Simulation summary

We ran rev-vdW-DF2 on the reaction SiH2Br2* → SiH2Br* + Br* on Si-terminated ZrSi2(021) (axes c < a < b) (remark: this method missed its lab check; the saddle is mainly another motion than the bond's breaking) and found that its Ea from the adsorbed reactant is 0.22 eV and its TS energy vs. gas-phase reactant is -0.33 eV. We ran RPBE//r²SCAN+rVV10 on the reaction O-Ga(NMe2)2* + H → O-Ga(NMe2)(NMeCH2)* + H2 (hydrogen abstraction by a radical; following O-H* + Ga(NMe2)3 → O-Ga(NMe2)2* + HNMe2; the grafted Ga is bonded to one O and one OH of the surface) on SiO2(101) surface (α-cristobalite) bearing 4.9 OH/nm² as single silanols (1.63 nm² cell) (remark: not checked against measurements) and found that its E_ads of the unreacted molecule (negative = bound) is 0.05 eV, its energy of reaction between isolated reactants and isolated products is -0.70 eV, its reaction energy from separated reactants to separated products, best site found is -0.84 eV and its product-complex energy relative to the separated reactants (products adsorbed, not yet desorbed) is -0.62 eV.